Calculated properties

crystal	system	method	remark	potential energy (relative to the slab at rest and the projectile far away) [eV]
bare W(100)	one impact of a neutral 15 eV He atom, incident along the normal, on a line that passes 1.86 Å from W at the top and 1.91 Å from W at the top, slab at 0 K, at the moment of the greatest force on the projectile	PBEsol on r²SCAN geometries	not checked against measurements; one trajectory, not a mean	12.94